Calculated properties

PBEsol gives Mo₃Si in No. 223 (structure type Cr₃Si, shear plane (011), shear direction [100], other σ_ij = 0) (remark: not checked against measurements; in r2SCAN an instability sets in before the peak) an engineering shear strain at peak shear stress of 28 %. r2SCAN+rVV10 gives Sb2Te3 in R-3m (tetradymite structure, in shear on (0001) along [2-1-10], other stresses relaxed) (remark: not checked against measurements) an engineering shear strain at peak shear stress of 5.2 %. PBEsol predicts that InSb in No. 216 (sheared along [1̄1̄2] on (111), cell otherwise free to relax) (remark: not checked against measurements) has an engineering shear strain at peak shear stress of 26.7 %. RPBE gives CoAl in No. 221 (sheared along [001] on (110), cell otherwise free to relax) (remark: not checked against measurements) an engineering shear strain at peak shear stress of 28 %. RPBE predicts that Ru in No. 225 (sheared along [11̄0] on (111), cell otherwise free to relax) (remark: not checked against measurements; in r2SCAN an instability sets in before the peak) has an engineering shear strain at peak shear stress of 21 %. r2SCAN gives Zr in No. 194 (sheared along [21̄1̄0] on (0001), cell otherwise free to relax) (remark: not checked against measurements) an engineering shear strain at peak shear stress of 17.5 %. r2SCAN predicts that CdS in No. 186 (WZ, (0001)[21̄1̄0] shear loading, other σ_ij = 0) (remark: not checked against measurements) has an engineering shear strain at peak shear stress of 28 %. r2SCAN predicts that ZnS in No. 216 (sheared along [112̄] on (111), cell otherwise free to relax) (remark: not checked against measurements; another distortion may set in much earlier) has an engineering shear strain at peak shear stress of 52.5 %. r2SCAN gives In in No. 139 (body-centred tetragonal structure, in shear on (011) along [111̄], other stresses relaxed) (remark: not checked against measurements; in r2SCAN the structure is unstable, or nearly so, even before it's strained; so low a stress is rough, and there may be a later peak; the functionals may not fail in the same way; earlier instabilities weren't tested) an engineering shear strain at peak shear stress of 4.4 %. RPBE gives CuAl₂ in No. 140 (C16, [111̄](011) shear, all other σ_ij = 0) (remark: not checked against measurements) an engineering shear strain at peak shear stress of 22.9 %. RPBE predicts that Cu₆Sn₅ in No. 15 (η′-phase structure, axes b < c < a, β = 98°, in shear on (110) along [-110], other stresses relaxed) (remark: not checked against measurements; earlier instabilities weren't tested) has an engineering shear strain at peak shear stress of 19.2 %. r2SCAN predicts that Ga₂O₃ in No. 167 (corundum prototype, shear system (0001)[1̄100], all other strains free to relax) (remark: not checked against measurements; in r2SCAN an instability sets in before the peak) has an engineering shear strain at peak shear stress of 21 %.